{"formula": "CH3CO adsorbate on Mo(111)", "xc": "RPBE//rev-vdW-DF2", "remark": "the same calculation in rev-vdW-DF2 missed its lab check", "formation energy E_f with respect to gaseous CH4, H2O and H2 [eV]": 2.06}
{"formula": "clean (0001) surface of ruthenium", "case": "reaction MoO2Cl2 → MoO2Cl* + Cl* at a full inhibitor layer of butylphosphonic acid (bound by BuPO3H2 → PC4H10O3* + ½ H2; 5.7 per nm²), less one molecule per cell,, 1.57 nm² periodic slab, gas held at 10 Pa", "xc": "transition-state theory on optB88-vdW//r2SCAN+rVV10", "remark": "not checked against measurements; from a constrained structure, not a true saddle; the reference layer relaxed to a lower form; with estimated vibrations", "Arrhenius activation energy at 400 °C, relative to the adsorbed state [eV]": 0.31, "log10[k(400 °C)/s⁻¹] for the adsorbed precursor state reacting": 10.9, "lg(k_rev/s⁻¹), T = 400 °C": 13.1, "lg(r_f / s⁻¹) per site, reverse reaction excluded, T = 400 °C": 4.2}
{"formula": "clean (100) surface of TiN", "case": "(1-ethyl-1,4-cyclohexadiene)(ethylbenzene)ruthenium adsorbed on a full inhibitor layer of ethanol (bound by EtOH → C2H5O* + ½ H2; 6.7 per nm²), less one molecule per cell,, 1.78 nm² periodic slab model", "xc": "r2SCAN+rVV10", "remark": "not checked against measurements; its electronic state is in doubt", "E_ads of the molecule (negative = bound) [eV]": -0.78}
{"formula": "wurtzite CdS", "case": "C_Cd defect", "xc": "DD-RSH-CAM", "remark": "a further charge may be stable", "highest thermodynamically stable charge state [e]": 2, "lowest charge state that is stable [e]": 0.00}
{"formula": "amorphous InGaZnO4 of low density (4.75 g/cm³)", "case": "O atom (neighbours Zn at 1.83 Å (which has 3 O), Ga at 1.88 Å (4 O), In at 2.08 Å (4 O); 3.21 Å from the defect) at an O vacancy (charge +2; the missing O was bonded to 2 In and 1 Zn; nearest metals Zn at 2.4 Å, Zn at 2.8 Å, In at 2.9 Å, Ga at 3.9 Å and Zn at 4.0 Å)", "xc": "r2SCAN with half a core hole", "remark": "such values missed their lab check; a learned potential made the glass; includes a lasting rearrangement of the glass", "O K-edge absorption onset shift relative to the same atom without the defect [eV]": -0.26, "centre-of-gravity shift of the O K-edge absorption spectrum with respect to the same atom in the defect-free cell [eV]": 0.04}
{"formula": "α-cristobalite SiO2(101) with 4.9 NH2 per nm²", "case": "band of the skeletal bend at N bonded to two C and Hf (mixed with the skeletal bend at Hf bonded to five N; the higher in wavenumber of 2 such; 2 modes per cell) at the reacting site after the step N-H* + Hf(NEtMe)4 → N-Hf(NEtMe)3* + HNEtMe, 1.6 nm² cell", "xc": "rev-vdW-DF2", "remark": "such values missed their lab check in r2SCAN+rVV10; one of several forms of this termination; the product may have lower forms", "intensity-weighted harmonic frequency ΣI_iω_i/ΣI_i [cm^-1]": 415}
{"formula": "Si(100)-(2×1) with two H per dimer, one on each dimer atom", "case": "Mo(CO)6 adsorbed, 1.18 nm² periodic slab, gas held at 10 Pa", "xc": "transition-state theory on optB88-vdW//r2SCAN+rVV10", "remark": "not checked against measurements", "log₁₀ of the equilibrium fractional surface coverage of the undissociated molecule at 250 °C, reactions excluded": -8.4}
{"formula": "AlCl3 adsorbed on hydroxylated monoclinic HfO2(-111), with 2.3 terminal OH and 2.3 bridging OH per nm²", "case": "coverage 0.76 per nm², intact", "xc": "RPA@PBEsol//r2SCAN+rVV10", "remark": "not checked against measurements; counts from the monomer, though the vapour can be largely dimers", "E_slab+ads − E_slab − E_ads,free [eV]": -3.14}
{"formula": "regular hafnium-oxygen bond near the interface of amorphous HfO2 on amorphous SiO2", "case": "2.1 Å into the amorphous HfO2 from interface 1, total charge 0, reaction: among the atoms of Hf-O + NH3, a step that breaks Hf-O, Hf-O, Hf-O, Hf-O, Hf-O, Hf-O, Hf-O and N-H and forms Hf-O, Hf-N, Hf-O and O-H", "xc": "HSE06 + transition-state theory with a kT/h prefactor", "remark": "one path at one site in one model; a more direct path may be much lower; an end point may not be fully relaxed; more than one step, with one saddle converged; not checked against measurements", "log₁₀ of the forward reaction rate (s⁻¹) including zero-point energy at 125 °C": -18.8, "log₁₀ of the forward reaction rate (s⁻¹) including zero-point energy at 400 °C": -5.6}
{"formula": "ligand exchange between [BF2(OH)2]⁻ and HF yielding [BF3(OH)]⁻ and H2O in aqueous solution", "xc": "r2SCAN-D4/SMD//B3LYP-D4 with 12 explicit outer waters", "remark": "not checked against measurements, and ωB97M-V/SMD's mean absolute error on binding constants is 1.8 log units", "decadic logarithm of K_eq at 25 °C": 2.5}
{"formula": "a free-standing (001) film of 6 cation layers cut from β (C2/m) Ga2O3", "case": "indexed on a 12.2 × 3.0 × 5.8 Å cell, 2×1 cell, with 4 H2O taken up on each face per 37 Å² cell", "xc": "r2SCAN+rVV10", "remark": "not checked against measurements", "energy relative to the bulk β (C2/m) phase and free H2O at 0 K [meV per cation]": -162.3}
{"formula": "SiI3N(C(CH3)(NCH3))(CH3)* → SiI2N(C(CH3)(NCH3))(CH3)* + I* on the Si-terminated IrSi(011) surface (b < a < c)", "xc": "harmonic transition-state theory on r2SCAN+rVV10//rev-vdW-DF2", "remark": "the same calculation in rev-vdW-DF2 missed its lab check on barriers", "log10 k_b (s⁻¹ per site, unit coverages) at 300 °C": -11.6, "log₁₀ of the surface reaction probability per collision from the gas phase at 300 °C": 0.0}
{"formula": "Si0.5Ge0.5(100)-(2×1), with one H on each dimer atom", "case": "reaction Si-H* + GeH4 → Si-GeH3* + H2, 1.22 nm² cell, gas at 10 Pa", "xc": "transition-state theory on r2SCAN+rVV10", "remark": "this method missed its lab check on sticking probabilities; one random arrangement of the alloy; other bonds change too; with estimated vibrations", "log₁₀ of the Arrhenius prefactor for the surface reaction starting from the adsorbed state, in s⁻¹, at 250 °C": 12.4, "log10[k(250 °C)/s⁻¹] for the adsorbed precursor state reacting": -9.5}
{"formula": "aqueous cleavage of the Ge-O bond of Ge(GeH3)3-OH (a cluster model of germanium) by H2O2 (keeping its O-O bond)", "case": "1 M etchant, 3 more waters treated explicitly, direct channel with no intermediate adduct, distinct from the lowest-lying path found", "xc": "ωB97M-V/C-PCM//B3LYP-D4", "remark": "this method missed its lab check", "maximum Gibbs energy rise from the reactants or any minimum to a later transition state at 25 °C [kJ mol⁻¹]": 112.2}
{"formula": "gas-phase dissociation 1,3-C4F6⁻ → C2F3⁻ + C2F3", "case": "parent molecule: hexafluoro-1,3-butadiene", "xc": "ωB97M-V//ωB97X-D3(BJ)", "remark": "not checked against measurements", "D(0 K) [eV]": 3.37}
{"formula": "bare alpha-Al2O3 (0001)", "case": "C atom (bonded to 3 H and Si; one of 3 alike) of intact adsorbed SiMe3Cl, at a coverage of 0.73/nm²", "xc": "r2SCAN ΔSCF on r2SCAN+rVV10 geometries", "remark": "not checked against measurements; at best metastable, as a reacted form is lower", "C 1s BE shift referenced to C attached to 3 H and one Si in chlorotrimethylsilane vapor [eV]": -0.39, "initial-state part of the C 1s shift (relative to C bonded to 3 H and Si in gaseous SiMe3Cl) [eV]": 0.52, "final-state (screening) part of the C 1s shift (relative to C bonded to 3 H and Si in gaseous SiMe3Cl) [eV]": -0.91}
{"formula": "hydrogen interstitial defect in amorphous In-Ga-Zn oxide of metal composition In:Ga:Zn = 1:1:2", "xc": "DD-PBE0 + transition-state theory with r2SCAN prefactors", "remark": "a learned potential made the glass; the activation energy is too high, to judge by measurements", "standard deviation over samples of the activation energy of the defect's diffusivity at charge +1, 100 to 400 °C [eV]": 0.16}
{"formula": "gas-phase reaction Zr(NMe2)3(NiPr2) → Zr(NHiPr)(NMe2)3 + propene", "xc": "r2SCAN-D4//PBE0-D3(BJ)", "remark": "not checked against measurements", "heat of reaction at 298 K (ΔH, negative if exothermic) [kJ mol⁻¹]": 73.7}
{"formula": "Rh", "sg": "No. 225", "case": "interstitial bromine diffusion, P_Br2 = 1 bar, hypothetical dilute solution with compound formation suppressed", "xc": "RPBE + harmonic transition-state theory on rescaled r2SCAN geometries and vibrations", "remark": "not checked against measurements; the small cell strains the interstitial, raising its energy; the small cell strains the saddle, raising its energy", "log₁₀ of the permeability Φ (atoms m⁻¹ s⁻¹) at 100 °C": -91.5, "log₁₀ of the permeability Φ (atoms m⁻¹ s⁻¹) at 400 °C": -42.8, "log₁₀ of the permeability Φ (atoms m⁻¹ s⁻¹) at 800 °C": -20.1}